DFT results

| Formula | Symmetry | Theory | Result |
|---|---|---|---|
| LuAl3O6 | P212121 | DFT (r2SCAN) | density 6.17 g/cm³; energy above competing phases 38 meV/atom; cohesive energy 6.65 eV/atom |
| LaMg3InAs4 | P3m1 | r2SCAN+rVV10 | calculated band gap 0.0 eV |